Q: What does HISS give for Na2NiPbO4 (space group P2/m)?
A: The calculated maximum gap around the Fermi energy is 2.878 eV, the calculated electronic gap between occupied and empty levels is 2.878 eV and the maximum local spin moment is 1.774 μ_B.

Task: estimate the rev-vdW-DF2 result for LaZr7Si4 (space group Immm) (close pair) (remark: doubtful: it includes the strain energy of another functional's geometry).
Answer: pair binding energy (negative = bound) -0.186 eV

Q: What does r2SCAN+rVV10 give for ordered Sn0.375Ge0.625Se (space group Cm)?
A: The E_form is -0.30 eV atom⁻¹.

Task: estimate the mBEEF result for NiAu4Ag (space group P4/mmm).
Answer: calculated electronic band gap 0.00 eV